DFT results

Q: What does DFT-PBE give for GeSi5 (space group P3m1) (+2% biaxial strain in the (0001) plane, other dimensions held) (remark: doubtful)?
A: The total energy per atom referenced to zero strain is 10.95 meV atom⁻¹.

Task: estimate the MS2 result for PbZrO3 (space group P4mm).
Answer: m_e* 0.32 m₀

Q: What does DFT-PBE give for a two-dimensional crystal of Sb2Te3 (-1.5% biaxial strain in its plane) (remark: without LO-TO splitting)?
A: The highest-frequency Γ mode without LO–TO splitting is 175 cm^-1.

Q: What does PET-OMat-S (machine-learned potential) give for Fe4CoPt5 (space group P4/mmm)?
A: The ΔE_f is -0.20 eV/atom.

Q: What does LAK give for Ba3Ti2SnO9 (space group Cmmm) (remark: doubtful)?
A: The hole conductivity effective mass (directional harmonic mean) is 1.286 m₀.

Q: What does rSCAN give for GeSe (space group Pnma) (on the lattice of GeS) (remark: doubtful: the gap is so narrow that the bands may be inverted)?
A: The m_e* is 0.16 m₀.

Task: estimate the WC result for Li2AgF3 (space group P-3m1).
Answer: cell volume per atom 10.1 Å^3/atom

Q: What does DFT-PBE give for VNbO5 (space group Pm)?
A: The hole conductivity effective mass (directional harmonic mean) is 2.058 m₀.

Task: estimate the rigid-ion Morse (force field) result for ordered Sn0.25Ge0.25Si0.5O2 (space group Pmmm) (+0.8% uniaxial strain along [010]).
Answer: cell volume per atom 9.6 Å^3/atom

Task: estimate the DFT-HSE06 result for rutile-type ZrO2 (+1.2% biaxial strain in the (001) plane).
Answer: calculated band-gap energy 5.21 eV
Experimentally, unstrained ZrO2 (phase not stated) has a band gap of 5.68 eV.

Task: estimate the DFT-PBE result for ordered In0.5Al1.5O3 (space group R-3) (remark: doubtful: it includes the strain energy of another functional's geometry).
Answer: ΔE_f -2.52 eV/atom

Q: What does MACE-MPA-0 (machine-learned potential) give for ordered Ta0.25Nb0.75P (space group P1) (P1 order with 44% unlike pairs)?
A: The cell volume per atom is 15.5 Å^3/atom.

Task: estimate the DFT-PBE result for HCdSCl (space group P63mc).
Answer: lowest zone-centre optic mode frequency (negative when imaginary) 10.02 cm^-1, mean electronic dielectric constant ε_∞ 3.746, directionally averaged long-wavelength refractive index 1.935 and linear birefringence (e-ray index minus o-ray index) -0.266

Task: estimate the PET-OMat-S (machine-learned potential) result for CuSiP2 (space group I-42d) (+2.4% biaxial strain in the (001) plane).
Answer: total energy per atom referenced to zero strain 5.935 meV atom⁻¹ and mean in-plane normal stress in the tension-positive convention 2.231 GPa

Q: What does DFT (LDA) give for ordered Cd0.125Hg0.25Zn0.625Se (space group Pm)?
A: The theoretical density is 6.402 g/cm^3, the mean distance to the closest neighbouring atom is 2.452 angstrom, the length of lattice vector a is 7.075 angstrom, the b lattice parameter is 4.049 angstrom, the cell parameter along the c axis is 13.33 angstrom and the conventional unit cell angle β is 90.05 deg.

Q: What does DFT-PBE give for ordered AlIn0.5Ga0.5O3 (space group P-6m2)?
A: The calculated min. direct gap is 2.135 eV.

Q: What does PET-OMAD-S (machine-learned potential) give for anti-Th3P4-type La4Bi3?
A: The cell volume per atom is 33.2 Å^3/atom.

Task: estimate the rigid-ion Morse (force field) result for ordered Si0.5Ge0.5O2 (space group P21/c) (+0.75% biaxial strain in the (001) plane).
Answer: cell volume per atom 9.0 Å^3/atom

Q: What does GLLB-SC give for SbI3 (space group P63)?
A: The calculated band-gap energy is 2.70 eV.
Experiment gives SbI3 (R-3) a band gap of 2.3 eV.

Q: What does EAM (force field) give for AgCu2Al (space group P3m1) (at 2.5 GPa)?
A: The cell volume per atom is 14.2 Å^3/atom.

Q: What does PET-OMat-S (machine-learned potential) give for AlGa2N3 (space group Cc) (-1.5% uniaxial strain along [100])?
A: The cell volume per atom is 11.3 Å^3/atom.

Task: estimate the r²SCANh result for Na2O (space group Pn-3m).
Answer: calculated min. direct gap 1.717 eV

Task: estimate the PBE+D3(BJ) result for Nb2S3Se (space group P3m1).
Answer: ΔE_f -1.08 eV/atom

Task: estimate the MACE-MPA-0 (machine-learned potential) result for scheelite-type KTcO4 (at 12 GPa).
Answer: lowest zone-centre optic mode frequency (negative when imaginary) 74.75 cm^-1

Task: estimate the PET-OMat-S+D3(BJ) (machine-learned potential) result for InOBr (space group Pmmn) (+4.5% uniaxial strain along [010], other dimensions held).
Answer: lowest zone-centre optic mode frequency (negative when imaginary) 47.87 cm^-1

Q: What does RPBE give for ordered W0.25Mo0.75N (space group P-3m1) (+2% uniaxial strain along [1-100])?
A: The calculated band-gap energy is 0.00 eV.

Q: What does DFT-PBE give for ZnMn2Se4 (space group Fd-3m) (+1.5% uniaxial strain along [001])?
A: The magnetic moment per atom is 1.10 μB per atom.

Q: What does DFT-PBEsol give for GeNbCSn (space group Pmm2)?
A: The near-Fermi-level density of states (DOS, window half-width ≈ 0.2 eV) is 0.544 states/eV per atom and the mean Fermi velocity ⟨v_F⟩ is 4.217 10⁵ m/s.

Q: What does DFT-PBEsol give for Sr2PdO3 (space group Immm) (-1% uniaxial strain along [001]) (remark: without LO-TO splitting)?
A: The highest-frequency Γ mode without LO–TO splitting is 642 cm^-1.

Q: What does DFT-PBE give for CrFeCuGa (space group P4mm) (at 12 GPa)?
A: The length of lattice vector a is 2.860 angstrom, the cell parameter along the c axis is 5.884 angstrom, the theoretical density is 8.321 g/cm^3, the mean distance to the closest neighbouring atom is 2.465 angstrom, the minimum first-shell distance around Ga is 2.450 angstrom and the d_max from Ga to its first coordination shell is 2.860 angstrom.

Task: estimate the MACE-MPA-0 (machine-learned potential) result for Bi3Sb (space group Cm) (+1.5% uniaxial strain along [100]).
Answer: cell volume per atom 36.1 Å^3/atom

Q: What does DFT-PBEsol give for TlInS2-III (space group P63/mmc) (-1% biaxial strain in the (11-20) plane) (remark: without LO-TO splitting)?
A: The highest-frequency Γ mode without LO–TO splitting is 280 cm^-1.